Calculated properties

r2SCAN+U predicts that V4O5F7 (P1) has an elastic tensor component C<sub>44</sub> of 69.9 GPa, an elastic tensor component C<sub>55</sub> of 75.7 GPa, an elastic tensor component C<sub>66</sub> of 43.5 GPa, an elastic tensor component C<sub>14</sub> of -39.3 GPa, an elastic tensor component C<sub>15</sub> of -3.9 GPa and an elastic tensor component C<sub>16</sub> of 1.6 GPa.
DFT (r2SCAN) gives Ti<sub>2</sub>Rh<sub>3</sub>Zn (P-3m1, #164) a mean Bader charge on titanium atoms of 1.52 e, a mean Bader charge on rhodium atoms of -1.10 e and a mean Bader charge on zinc atoms of 0.25 e.
r2SCAN+rVV10 shifted to the HSE06 gap predicts that BaMg2P2 (P-3m1) has a refractive index for 589 nm light polarised normal to the c axis of 3.01 and an index of refraction along c at a wavelength of 589 nm of 3.08.
DFT (r2SCAN) gives LaPt<sub>7</sub>Sb<sub>2</sub>P<sub>2</sub> (I4/mmm, #139) an unscreened plasma frequency of 3.91 eV, a √⟨v_F²⟩ of 5.89 ×10⁵ m/s, a product of electrical resistivity ρ and carrier mean free path λ of 20.6 ×10⁻¹⁶ Ω m², a smallest principal plasma frequency of 3.39 eV, a max. plasma freq. of 4.14 eV and an electrical resistivity times electron mean free path (ρ·λ) for transport along the best axis of 18.2 ×10⁻¹⁶ Ω m².
r2SCAN+rVV10 gives C<sub>10</sub>H<sub>12</sub>O<sub>3</sub> (P-1, #2) a ΔE<sub>f</sub> of -0.31 eV atom⁻¹.
DFT (r2SCAN) gives Cd<sub>2</sub>Si<sub>2</sub>AsP<sub>3</sub> (C2, #5) a m<sub>e</sub>* at 2° from c of 0.30 m_0, an electron effective mass along b of 0.30 m_0 and an effective electron mass at 2° to the a* axis of 0.64 m_0.
DFT (r2SCAN) gives ZrRh5Zn2 (I4/mmm) an interband ε<sub>2</sub> at 0.5 eV of 72, an interband ε<sub>2</sub> at 0.75 eV of 54, an interband ε<sub>2</sub> at 1 eV of 53, an interband ε<sub>2</sub> at 1.25 eV of 45, an interband ε<sub>2</sub> at 1.5 eV of 40 and an interband ε<sub>2</sub> at 2 eV of 36.
DFT (r2SCAN) gives CaTiO<sub>3</sub> (Imma, #74) a K<sub>0</sub> of 192 GPa. Measurements on CaTiO3 (Pnma) find a bulk modulus of 176 GPa.
DFT (r2SCAN) predicts that YRu<sub>3</sub>B<sub>2</sub> (P6/mmm, #191) has an EFG tensor eigenvalue V<sub>zz</sub> for B of -0.17 ×10²¹ V/m², an electric field gradient asymmetry η at the boron nucleus of 0.00, a magnitude of C<sub>Q</sub>(B) of 0.166 MHz and a highest ν<sub>NQR</sub>(B) of 0.083 MHz.
DFT (r2SCAN) gives Ti<sub>2</sub>TaFe<sub>3</sub> (P4/mmm, #123) an electronic density of states at the Fermi level N(E<sub>F</sub>) of 0.49 per eV per atom.
DFT (r2SCAN) gives PdZr<sub>2</sub>S<sub>4</sub> (Fd-3m, #227) a solar absorptance of an opaque sample of 59 %, a luminous transmittance of a 10 nm thick film of 38 % and an average interband contribution to Im(ε) in the 800–2500 nm range of 13.
r2SCAN+rVV10 predicts that C<sub>15</sub>H<sub>12</sub>ClNO<sub>5</sub> (P-1, #2) has an energy above hull (E<sub>hull</sub>) of 336 meV per atom, an atomization energy per atom of 5.05 eV atom⁻¹ and a ρ<sub>calc</sub> of 1.58 g cm⁻³.